Simulation summary

According to DFT-r2SCAN, Ba₃O₆W (space group R3̄) ((0001) biaxial strain, ε = +0.8%) has a volume per atom of 18.6 Å³ per atom.

At the PET-MAD-S 1.6 (machine-learned potential) level, AuNaSe (space group P6₃/mmc) shows a lowest ω_opt(Γ) (< 0 if imaginary) of 27.01 cm⁻¹.

At the PET-OMat-S (machine-learned potential) level, K₄NiPt (space group R3̄m) (+1% [11̄00] uniaxial strain) shows an energy difference ΔE with respect to the unstrained lattice of 0.095 meV atom⁻¹ and a σ (uniaxial, tension positive) of 0.076 GPa.

According to PBE+U, O₈Sn₃Ti (space group Immm) (-4.5% [100] uniaxial strain) has a theoretical Eg^dir of 1.988 eV.

At the DFT-PBEsol level, AlIn₃O₆ (space group R3) shows a unit cell dimension a of 5.337 Å, a c lattice constant of 14.07 Å, a ρ of 6.710 g/cm3, a mean NN distance of 1.996 Å, a d_min(Al–first shell) of 1.918 Å and a longest center-to-vertex distance in the Al coordination polyhedron of 1.981 Å.

At the HSEsol level, AsBGaN (space group P6̄m2) (0.5 GPa) shows a theoretical Eg^dir of 0.354 eV.

At the DFT-PBEsol level, AlCoNi (space group I4mm) shows a volume per atom of 11.1 Å³ per atom.

According to HSE06@PBE, MoO₁₂W₃ (space group Amm2) (remark: doubtful: the step to a band edge, which was taken from another method's bands, may not hold here) has a theoretical E_gap of 1.89 eV.

According to optB88-vdW, Co₃GePd₃Si₂ (space group Pm) (strained +2.25% in shear between [001] and [010]) has a net magnetization of 0.20 μ_B/atom.

At the DFT-PBE level, Al₁₃Os₄ (space group C2/m) (-1.5% [100] uniaxial strain) shows a unit cell dimension a of 17.45 Å, a b-axis length of 4.259 Å, a c lattice constant of 7.824 Å, a ρ of 7.038 g/cm3, a mean NN distance of 2.552 Å and a d_min(Al–first shell) of 2.452 Å.

According to SevenNet-0 (machine-learned potential), Ba₂O₆ScTa (space group P4/mmm) has a bulk modulus K of 140 GPa.

At the DFT-PBEsol level, Ga2Al2AsSb3 (space group R3m) shows a lowest ω_opt(Γ) (< 0 if imaginary) of 36.38 cm⁻¹.

At the DFT-PBEsol level, S₂SeTeZn₄ (space group P3m1) (P3m1 ordering, 30% unlike pairs) (remark: doubtful: it includes the strain energy of another functional's geometry) shows a formation energy per atom of -0.59 eV/atom.

According to HSE06@PBE, a sheet of HfSSe (+0.5% biaxial strain in its plane) has an ionization potential of 6.17 eV.

According to GW (G₀W₀@PBEsol), NbS2Cl2 (space group C2/m) (-3.6% uniaxial strain along [001], other dimensions held) has a theoretical E_gap of 2.24 eV. Experiment gives unstrained NbS2Cl2 (C2/m) a band gap of 1.89 eV (single crystal, 298 K, indirect, optical absorption).

At the DFT-PBEsol level, Si₂TiZr (space group Pm) shows a density of states within about 0.4 eV of the Fermi energy of 0.367 states/eV per atom.